Al1 Mo4 Nb8 Ti3 in Pm-3m, no. 221
functional: DFT-PBEsol
optical reflectivity at a wavelength of 589 nm: 58.20 %
refractive index at 589 nm: 3.338
extinction coefficient k at 589 nm: 3.622
refractive index at 193 nm: 0.790
extinction coefficient k at 193 nm: 2.664